Q: What does transition-state theory on rev-vdW-DF2//r2SCAN+rVV10 (no better than guessing on published processes) give for the initial uptake of MoCl5 after the inhibitor dichlorodimethylsilane (100 Pa; a full layer wherever it stays) on clean W(110) compared with amorphous SiO₂ with an OH density of 4.1 nm⁻² (gas-phase precursor at a pressure of 10 Pa) (remark: this method missed its lab check on sticking probabilities; first steps on ideal surfaces, not a film's selectivity; one patch of a glass that a learned potential made; the slab has a lower form; this approach missed its lab check on selectivity; uptake on SiO2 may be too low; uptake on W(110) may be too high)?
A: The log10 of the ratio of the uptake rate on W(110) to that on SiO₂ at 250 °C is 2.0, the log10 of the ratio of the uptake rate on W(110) to that on SiO₂ at 400 °C is 2.5 and the log10 of the ratio of the uptake rate on W(110) to that on SiO₂ at 550 °C is 2.8.